DFT results

silanol-terminated SiO2(101) in the α-cristobalite structure, α_OH = 4.9 OH/nm² (single silanols only), reaction Al-O-H* + Hf(NMe2)4 → Al-O-Hf(NMe2)3* + HNMe2 (next cycle's ligand exchange; following O-H* + AlMe3 → O-AlMe2* + CH4 and then O-AlMe2* + H2O → O-AlMe(OH)* + CH4 and then O-AlMe(OH)* + H2O → O-Al(OH)2* + CH4; the grafted Al is bonded to one O and one OH of the surface), cell cross-section 1.63 nm² parallel to the surface | r²SCAN+rVV10 (remark: other bonds change too) | H-N distance at the transition state (a bond that the reaction forms) 1.44 Å | Hf-O distance at the transition state (a bond that the reaction forms) 2.34 Å | O-H distance at the transition state (a bond that the reaction breaks) 1.12 Å | Hf-N distance at the transition state (a bond that the reaction breaks) 2.18 Å | lower bound on the transition state's imaginary frequency 550 cm-1